When orthorhombic BaYScO4 in Pnma, #62 is calculated with DFT-r2SCAN, the electrons per atom (filled shells, Ba 5p) is 5.9, the band centre from the valence band top (filled shells, Ba 5p) is -10.84 eV, the electrons per atom (filled shells, Y 4d) is 1.2, the band centre from the valence band top (filled shells, Y 4d) is -2.22 eV, the electrons per atom (filled shells, Sc 3d) is 1.3 and the band centre from the valence band top (filled shells, Sc 3d) is -2.27 eV.

When triclinic KSn2MoF8 in P-1, #2 is calculated with r2SCAN+U, the electrons per atom (filled shells, K 3p) is 6.0, the band centre from the valence band top (filled shells, K 3p) is -12.23 eV, the electrons per atom (filled shells, Sn 5s) is 1.7, the band centre from the valence band top (filled shells, Sn 5s) is -3.78 eV, the electrons per atom (filled shells, Sn 5p) is 0.9 and the band centre from the valence band top (filled shells, Sn 5p) is -4.05 eV.

When hexagonal ZrNi5 in P6/mmm, #191 is calculated with DFT-r2SCAN, the electrons per atom (filled shells, Zr 4d) is 3.1, the band centre from the Fermi level (filled shells, Zr 4d) is -2.88 eV, the electrons per atom (filled shells, Ni 3d) is 8.8 and the band centre from the Fermi level (filled shells, Ni 3d) is -2.21 eV.

We ran DFT-r2SCAN on orthorhombic Mg5Au2In4 in Pbam, #55 and found that its electrons per atom (filled shells, Au 5d) is 9.7, its band centre from the Fermi level (filled shells, Au 5d) is -5.37 eV, its electrons per atom (filled shells, In 5s) is 1.5, its band centre from the Fermi level (filled shells, In 5s) is -5.53 eV, its electrons per atom (filled shells, In 5p) is 2.8 and its band centre from the Fermi level (filled shells, In 5p) is -3.06 eV.